Calculated properties

With r2SCAN meta-GGA, we obtain for orthorhombic In2IrLa (space group No. 63) an elastic constant (C11) of 138 GPa, an elastic constant (C12) of 65.5 GPa, an elastic constant (C13) of 93.2 GPa, an elastic constant (C22) of 130 GPa, an elastic constant (C23) of 65.8 GPa and an elastic constant (C33) of 104 GPa.
With r2SCAN meta-GGA, we obtain for monoclinic SnNb2C (space group No. 12) a permittivity at 633 nm (ε1) of 1.2 and a permittivity at 633 nm (ε2) of 15.
With HSE06 hybrid DFT, we obtain for rhombohedral PuUN2 (space group No. 166) a computed band gap of 0.00 eV.
With HSE06 hybrid DFT, we obtain for monoclinic NpRb2I4Cl2 (space group No. 12) a computed least direct gap of 2.33 eV.
With r2SCAN meta-GGA, we obtain for monoclinic RbPN2 (space group No. 15) a hole mass (along c) of 0.80 m_e and a hole mass (normal to the bc plane) of 5.5 m_e.
Calculations on the 99Ru Mössbauer parameters of tetragonal RuBa2O5 (space group No. 123) with r2SCAN meta-GGA yield an isomer shift against Ru metal (Ru) of 0.30 mm/s, a quadrupole coupling (Ru) of -0.09 mm/s, a field gradient Vzz (Ru) of -1.16 ×10²¹ V/m² and a field gradient's asymmetry (Ru) of 0.00.
Calculations on orthorhombic SnPdY (space group No. 62) with r2SCAN meta-GGA yield an electrons per atom (filled shells, Sn 5p) of 3.0 and a band centre from the Fermi level (filled shells, Sn 5p) of -2.62 eV.
Calculations on K3YIn2O6 (space group C2/m) with r2SCAN meta-GGA yield an energy of formation of -2.19 eV/atom.
Calculations on hexagonal GaMgY (space group No. 189) with r2SCAN meta-GGA yield an electrons per atom (filled shells, Y 4d) of 2.1, a band centre from the Fermi level (filled shells, Y 4d) of -1.94 eV, an electrons per atom (filled shells, Ga 4s) of 1.3, a band centre from the Fermi level (filled shells, Ga 4s) of -6.54 eV, an electrons per atom (filled shells, Ga 4p) of 3.1 and a band centre from the Fermi level (filled shells, Ga 4p) of -1.98 eV.
Calculations on Sr2Pt12Ge7 (space group P-6) with r2SCAN meta-GGA yield a computed band gap of 0.00 eV.
With r2SCAN meta-GGA, we obtain for LuOs2 (space group P63/mmc) a field gradient Vzz (Lu) of -1.24 ×10²¹ V/m², a field gradient's asymmetry (Lu) of 0.00, a quadrupole coupling size (Lu) of 105 MHz and a highest NQR line (Lu) of 22.5 MHz.
With r2SCAN meta-GGA, we obtain for tetragonal ZrGaSe (space group No. 139) a plasma frequency of 4.52 eV, a rms Fermi velocity of 6.22 ×10⁵ m/s, a resistivity times mean free path of 16.6 ×10⁻¹⁶ Ω m², a lowest plasma frequency of 2.39 eV, a highest plasma frequency of 5.28 eV and a resistivity times mean free path along best axis of 12.9 ×10⁻¹⁶ Ω m².
With r2SCAN meta-GGA, we obtain for Sr3Ca2Pt2 (space group C2/c) a states at the Fermi level of 0.52 per eV per atom.
Calculations on DyCu2InO4 (space group P-3m1) with r2SCAN meta-GGA yield a volume of 14.5 Å³/atom.
With r2SCAN meta-GGA, we obtain for tetragonal Al2AgTa (space group No. 123) a mean interband ε2 from 800 to 2500 nm of 18.
With r2SCAN meta-GGA, we obtain for tetragonal Sn3InCu4La2 (space group No. 115) a states at the Fermi level of 0.38 per eV per atom.
Calculations on orthorhombic Ir2La7Te2 (space group No. 44) with r2SCAN meta-GGA yield an electrons per atom (filled shells, Te 5s) of 1.6, a band centre from the Fermi level (filled shells, Te 5s) of -11.87 eV, an electrons per atom (filled shells, Te 5p) of 4.4 and a band centre from the Fermi level (filled shells, Te 5p) of -3.64 eV.
With r²SCAN+rVV10, we obtain for C18H14Br4N2O6 (space group P-1) a mean Bader charge (C) of 0.31 e, a mean Bader charge (H) of 0.34 e, a mean Bader charge (O) of -1.26 e, a mean Bader charge (N) of -1.38 e and a mean Bader charge (Br) of -0.01 e.
With r2SCAN meta-GGA, we obtain for tetragonal BaGe (space group No. 141) a states at the Fermi level of 0.22 per eV per atom.
Calculations on Zr3Pt12Al (space group P4/mmm) with r2SCAN meta-GGA yield a wavelength (dip in reflectance) of 540 nm and a reflectance (dip in reflectance) of 55 %.
With r2SCAN meta-GGA, we obtain for hexagonal NbCuS2 (space group No. 194) a shear modulus of 38.9 GPa, a Young's modulus of 104 GPa, a Poisson ratio of 0.34, a density of 5.10 g/cm³, a hydrostatic bulk modulus of 99.4 GPa and a universal anisotropy index of 5.7.
With r²SCAN+rVV10, we obtain for Na5LiBr6 (space group C2/m) an energy above hull of 7 meV/atom, a cohesive energy of 3.13 eV/atom and a density of 3.36 g/cm³.
Calculations on triclinic C15H10F3N5O2 (space group No. 2) with r²SCAN+rVV10 yield a hole mass (along a) of 2.1 m_e.
With r2SCAN meta-GGA, we obtain for hexagonal Nb2YB6 (space group No. 191) an energy of formation of -0.73 eV/atom.